Calculated properties

GGA-PBE gives LiCu2Zn (No. 123) a lowest q = 0 optical phonon frequency ν_opt (minus sign if imaginary) of 144.8 1/cm.
PET-MAD-S 1.6 (machine-learned potential) predicts that Zr2Ti2NbN5 (No. 12) (under biaxial strain of -3% in the (001) plane) has an E_strain of 27.98 meV atom⁻¹ and an average in-plane normal stress (+ tensile, − compressive) of -14.56 GPa.